First-principles data

Formula; System; Method; Remark; ⁶⁷Zn NMR quadrupolar coupling parameter C_Q [MHz]
low-density a-InGaZnO4 model with ρ = 5.53 g·cm⁻³; "Zn atom (bonded to 4 O; 3.00 Å from the defect) at an O vacancy (charge +2; the missing O was bonded to 3 In and 1 Ga; nearest metals In at 1.7 Å, Ga at 2.5 Å, In at 2.5 Å, In at 2.6 Å and Zn at 3.0 Å)"; LAK on r²SCAN geometries; "such values missed their lab check; a learned potential made the glass; includes a lasting rearrangement of the glass"; -19.2